When an O atom (bonded to 1 In, 1 Ga and 1 Zn at 1.84 to 2.19 Å) in amorphous InGaZnO4 (defect-free, quenched sample 2) is calculated with r2SCAN meta-GGA (remark: such values missed their lab check; a learned potential made the glass), the ¹⁷O C_Q is 4.76 MHz and the electric field gradient asymmetry parameter is 0.51.